Calculated properties

Calculations on orthorhombic AlB$_{3}$N$_{4}$ in Amm2, No. 38 with DFT-HSE06 yield a theoretical minimum direct energy gap of 7.044 eV and a hole effective mass m$_{h}$* harmonically averaged over directions of 1.197 m_0. With DFT-r2SCAN, we obtain for cubic Re$_{3}$Ir in Pm-3m, No. 221 a D(E) averaged from about 0.2 eV below to about 0.2 eV above E$_{F}$ of 0.710 states/eV per atom and an average Fermi velocity of 5.767 10⁵ m/s. Calculations on rhombohedral In$_{3}$Al$_{2}$P$_{4}$As in R3m, No. 160 with DFT-HSE06 (remark: doubtful: it includes the strain energy of another functional's geometry) yield a formation energy of -0.45 eV/atom. With DFT-r2SCAN, we obtain for MgIrRuNiC in Pmmm a volume of 12.4 Å³/atom. Calculations on triclinic C$_{2}$H$_{7}$N$_{3}$O$_{2}$ in P-1, No. 2 (P = 3 GPa) with r2SCAN+D3(BJ) yield a change in cell volume of -9.100 %. Calculations on tetragonal Fe$_{2}$Rh$_{8}$Zn$_{2}$SnPb$_{3}$ in I4/mmm, No. 139 (+1.6% uniaxial deformation along [001]) with DFT-r2SCAN yield a D(E) averaged from about 0.4 eV below to about 0.4 eV above E$_{F}$ of 0.471 states/eV per atom, a spin polarization near the Fermi level of -40.53 %, a maximum site-projected spin moment of 3.417 Bohr magnetons, a strain energy of 1.195 meV/atom and a uniaxial normal stress (compression negative) of 1.782 GPa. With DFT-PBEsol, we obtain for monoclinic Si$_{3}$C$_{4}$ in C2/m, No. 12 (shear strain of +3% between the [100] and [010] directions) a hole effective mass m$_{h}$* harmonically averaged over directions of 0.463 m_0, a strain energy of 5.521 meV/atom and a shearing stress (τ) of 5.894 GPa. With DFT-PBEsol, we obtain for BaNiIrSi2 in I-4m2 a B$_{0}$ of 67 GPa. Calculations on tetragonal Fe$_{5}$Si$_{7}$ in I4mm, No. 107 ((001) biaxial strain, ε = -1%) with DFT-PBEsol yield a net magnetic moment μ of 0.16 μB per atom. Calculations on triclinic C$_{16}$H$_{11}$ClO in P1, No. 1 with rVV10 (remark: doubtful) yield an electron band mass of 6.22 m_0. Calculations on Y4PAsSb2 in P2/m with DFT-r2SCAN yield an average nearest-neighbor distance at the 6-coordinate Y site of 2.992 Å. Calculations on SrPbSSe in R3m with DFT-r2SCAN yield an elastic Debye temperature θ$_{D}$ of 243.1 K. With MACE-MPA-0 (machine-learned potential), we obtain for CaIrGa6 in P4/mmm (remark: without LO-TO splitting) a highest-frequency Γ mode without LO–TO splitting of 235 cm⁻¹. Calculations on rhombohedral BiAsTe$_{3}$ in R3m, No. 160 with LDA (VWN) yield a theoretical VBM–CBM gap of 0.23 eV. Calculations on monoclinic MnVSe$_{3}$ in P2$_{1}$/m, No. 11 with rVV10 yield a D(E) averaged from about 0.2 eV below to about 0.2 eV above E$_{F}$ of 0.560 states/eV per atom and a maximum site-projected spin moment of 3.047 Bohr magnetons. With rMS-RPBEl, we obtain for tetragonal NiZn$_{3}$ in I4/mmm, No. 139 (at the lattice parameters of NiAu$_{3}$) a net magnetic moment μ of 0.00 μB per atom.